Calculated properties

We ran r2SCAN+rVV10 on the Ag_i defect in ordered AlSb0.5As0.5 (space group P-4m2, no. 115) (ordered phase of the alloy) and found that its Q_Bader(Ag), q = +1 is -0.06 e.